formula & symmetry & case & method & remark & result \\
\hline
wurtzite ZnO & #186 & hafnium-on-zinc substitution (HfZn), charge +2, no free-carrier scattering, 1e20 defects/cm³ & PBEsol (partly with r2SCAN force constants) + T-matrix and Boltzmann transport & the same calculation in r2SCAN missed its lab check on dopants that give free carriers; the defect's scattering is probably a little low; the change in the bonds probably reaches beyond the atoms calculated & 300 K lattice thermal conductivity k_⊥c 24.8 W m⁻¹ K⁻¹; lattice thermal conductivity along the c axis at 300 K 24.6 W m⁻¹ K⁻¹ \\
gas-phase reaction MoOCl4 + N2H4 → MoO(NH2NH)Cl3 + HCl & - & - & PW6B95-D3(BJ)//ωB97X-D3(BJ) & the same calculation in ωB97M-V missed its lab check on activation energies & activation enthalpy at 298 K relative to the separated reactants on the singlet surface -30.3 kJ mol⁻¹ \\
cristobalite-like GeSe2 & I-42d & B on Ge's site & r2SCAN+rVV10 & - & no. of unpaired e⁻ (charge +1) 0.0; no. of unpaired e⁻ (charge 0) 1; no. of unpaired e⁻ (charge -1) 0.0 \\
bare NiAl(110) & - & surface Ni atom (bonded to 6 Al and 4 Ni, and to Al of the adsorbate; 0.2 Å below the adsorbate-free surface's top heavy atom) beside intact adsorbed AlMe2Cl, coverage 1.08 per nm² & r2SCAN+rVV10 & - & shortest Ni–Al bond 2.39 Å; longest Ni–Al bond 2.52 Å; minimum Ni–Ni bond length 2.78 Å; largest bond length d(Ni–Ni) 2.93 Å; Ni–Al bond length to the adsorbate 2.49 Å \\
Rh & #225 & in tension along [100], other stresses relaxed & r²SCAN & run without spin, though a magnetic state lies lower at the highest stress & energy relative to the unstrained structure at 1% tensile strain 1.4 meV per atom; energy relative to the unstrained structure at 2.5% tensile strain 8.5 meV per atom; energy relative to the unstrained structure at 5% tensile strain 32.9 meV per atom; energy relative to the unstrained structure at 7.5% tensile strain 71.0 meV per atom; energy relative to the unstrained structure at 10% tensile strain 120.5 meV per atom \\
Al8Mo3 & C2/m & cell with β = 101° & r²SCAN & not checked against measurements; uses lower magnetic states in which it wasn't relaxed & E_f(Schottky) per formula unit, defects at infinite separation 22.64 eV; formation energy of a well-separated antisite pair 4.02 eV; Al Frenkel pair formation energy for well-separated defects 6.20 eV; Mo Frenkel pair formation energy for well-separated defects 7.82 eV \\
Rh5B4 (rhodium boride) & #194 & r2SCAN structure & r2SCAN + SOC & - & ρλ along the a axis at constant λ 16.7 ×10⁻¹⁶ Ω m²; ρ₀λ product along c (constant mean free path approximation) 15.1 ×10⁻¹⁶ Ω m²; resistivity × mean free path (constant MFP, based on direction-averaged conductivity) 16.1 ×10⁻¹⁶ Ω m² \\
monoanion [NbOCl(OH)3(H2O)]⁻ in water solution & - & distorted octahedral, singlet & B3LYP-D4/C-PCM with no outer waters & - & length of the Nb–Cl bond 2.799 Å; Nb–O(oxido) bond length 1.742 Å; shortest Nb–OH bond length 1.957 Å; max. niobium–hydroxide bond length r(Nb–OH) 1.979 Å; bond length R(Nb–OH₂) 2.312 Å \\
amorphous phase of In-Ga-Zn-O with 2:1:1 cation stoichiometry & - & O atom (bonded to 3 In and 1 Zn; 3.79 Å from the defect) at interstitial H (charge +1; as a hydroxyl; nearest metals In at 2.6 Å, In at 2.8 Å, In at 2.8 Å, In at 3.0 Å and Ga at 3.1 Å) & r²SCAN & not checked against measurements; a learned potential made the glass; without the cell's charged background, about 0.2 eV higher per unit of positive charge; with the core hole its sign may differ & initial-state oxygen 1s core-electron binding energy minus its mean value in the film without defects 0.67 eV; initial-state ΔBE(O 1s) vs. the same atom without the defect 0.15 eV \\
gaseous trimethyl(pyrrolidino)silane (SiMe3(NC4H8)) & - & C atom (bonded to 2 H and 2 C; one of 2 alike), isolated molecule & r2SCAN ΔSCF on r2SCAN+rVV10 geometries & - & C 1s binding energy (referenced to the vacuum level, calibrated to one measured line) 290.39 eV; shift in C 1s core ionisation energy relative to carbon attached to 4 H in CH4 gas -0.45 eV; initial-state contribution to the C 1s core-level shift relative to C bonded to 4 H in gas-phase CH4 0.45 eV; final-state term of ΔBE(C 1s) vs. gas-phase CH4 (reference C bonded to 4 H) -0.90 eV \\
gas-phase ligand exchange between Ta(CH3)3Cl2 and AlH3 to form TaH(CH3)2Cl2 and AlH2(CH3) & - & - & CCSD(T)//ωB97X-D3(BJ) & not checked against measurements & enthalpy of reaction at 298 K -3.6 kJ mol⁻¹ \\
neutral Si atom interacting with a neutral Sc atom in vacuum & - & lowest electronic state found, head-on collision, by centre-of-mass energy & scalar-relativistic ωB97M-V & not checked against measurements & distance of closest approach at 1000 eV 0.4351 Å; distance of closest approach at 3000 eV 0.2786 Å \\
intermetallic Al3Lu & #221 & chlorine-on-lutetium substitution (ClLu) & RPBE + defect scattering theory & not checked against measurements & residual resistivity increase per at.% of defects, dilute limit 11.5 μΩ cm per at.% \\
HfO2:(Al,F) in the polar Pca2₁ phase, 6.25% cation-site Al and 3.12% anion-site F & - & stress-free, one quasi-random Hf30Al2O62F2 cell & r2SCAN+rVV10 & - & effective number of nearest neighbors of Al 5.1; average bond length of Al 1.913 Å; effective number of nearest neighbors of Hf 6.6; average bond length of Hf 2.124 Å; effective number of nearest neighbors of O 3.3; average bond length of O 2.109 Å \\
elementary step SiHN(CH3)2* + * → SiN(CH3)2* + H* on Mo(111) & - & - & optB88-vdW//rev-vdW-DF2 & the same calculation in rev-vdW-DF2 missed its lab check & energy barrier for the surface reaction from the adsorbed initial state 0.19 eV \\
slab model of the cubic HfO2 (100) surface (Fm-3m, free-standing, 6 cation layers) & - & bare, held to its symmetry & LDA on r2SCAN+rVV10 geometries & not checked against measurements & total energy of the corresponding bulk phase relative to the bulk m-phase (P21/c) 166.0 meV per cation \\
glassy InGaZnO4 & - & O atom (bonded to 2 Ga and 1 Zn; 3.63 Å from the defect) at interstitial H (charge -1; as a hydroxyl; nearest metals Ga at 2.5 Å, Ga at 2.7 Å, In at 2.8 Å, Ga at 3.2 Å and Zn at 3.2 Å) & r²SCAN & not checked against measurements; a learned potential made the glass; it may ionize in a larger cell; metals trap two of the electrons, and in HSE06 such forms are almost never as stable as charge +1; includes a lasting rearrangement of the glass; without the cell's charged background, about 0.2 eV higher per unit of positive charge; with the core hole its sign may differ & initial-state oxygen 1s core-electron binding energy minus its mean value in the film without defects 0.78 eV; initial-state ΔBE(O 1s) vs. the same atom without the defect 0.09 eV \\
amorphous Ga-Zn-O with Ga:Zn = 1:5 & - & Zn atom (neighbours O at 1.93, 1.95, 1.97 and 2.07 Å; nearest metal Zn at 2.77 Å; 2.82 Å from the defect) at an O vacancy (charge +1; the missing O was bonded to 1 Ga and 2 Zn; nearest metals Zn at 1.7 Å, Zn at 1.8 Å, Ga at 2.5 Å, Zn at 2.7 Å and Zn at 2.8 Å) & r²SCAN & not checked against measurements; a learned potential made the glass; the isotropic part lacks core polarization; this form is never the stable one in HSE06 & A_iso(⁶⁷Zn) -14.6 MHz; principal value of A(⁶⁷Zn) with the smallest magnitude -12.5 MHz; intermediate-magnitude principal value of the ⁶⁷Zn hyperfine tensor -14.5 MHz; ⁶⁷Zn hyperfine tensor eigenvalue of greatest magnitude -16.9 MHz \\
gas-phase dissociative electron attachment e⁻ + MgCl(OSiMe3) → MgCl + OSiMe3⁻ & - & - & r2SCAN-D4//ωB97X-D3(BJ) & not checked against measurements & 0 K thermochemical limit for the reaction 1.91 eV \\
gas-phase dissociation GaMe(NHMe) → GaMe + NHMe & - & - & r2SCAN-D4//ωB97X-D3(BJ) & not checked against measurements & ΔE_diss(0 K) 1.85 eV \\
α-Al2O3 & #167 & interstitial rhodium (Rh(i)), charge -1 & r²SCAN & - & q_Bader(O) for one atom 1.0 Å from the defect center -1.50 e; q_Bader(Al) for one atom 1.9 Å from the defect center 2.45 e; q_Bader(Al) for one atom 2.0 Å from the defect center 2.51 e; q_Bader(Al) for one atom 2.1 Å from the defect center 2.45 e; q_Bader(Al) for one atom 2.3 Å from the defect center 2.44 e; q_Bader(O) for one atom 2.7 Å from the defect center -1.68 e \\
4H-SiC & - & antimony-on-carbon substitution (SbC), 4H polytype, hexagonal (h) C site, neutral, 1 unpaired electron & r2SCAN + T-matrix & not checked against measurements; leaves out scattering by the defect's spin or reorientation & frequency of resonant phonon scattering 3.9 THz \\
F⁻ formation from gaseous RuHF3 by electron-induced ion-pair dissociation, leaving RuHF2⁺ & - & - & CCSD(T)//ωB97X-D3(BJ) & not checked against measurements; a ground state's spin is unsure & 0 K thermochemical limit for the reaction 10.42 eV \\
TaC (tantalum carbide) & #225 & - & r²SCAN & - & Bader charge of Ta (on the site beside 6 C) 1.96 e; Bader charge of C (on the site beside 6 Ta) -1.96 e \\